First-principles data

a-In-Ga-O (cation ratio In:Ga = 1:2), Ga atom (bonded to 4 O at 1.84 to 1.90 Å) (the higher in coupling of 2 such), defect-free, quenched sample 4
functional: LAK on r2SCAN geometries
remark: such values missed their lab check; a learned potential made the glass
gallium-71 quadrupolar coupling C_Q: 17.3 MHz

amorphous In-Ga oxide (In:Ga = 2:1), Ga atom (bonded to 5 O; 2.62 Å from the defect) at interstitial H (charge -1; as H on metal; nearest metals In at 1.9 Å, In at 1.9 Å, Ga at 2.6 Å, In at 3.2 Å and Ga at 3.3 Å)
functional: LAK on r2SCAN geometries
remark: such values missed their lab check; a learned potential made the glass; usually not the lowest form at this charge; includes a lasting rearrangement of the glass
gallium-71 quadrupolar coupling C_Q: -19.4 MHz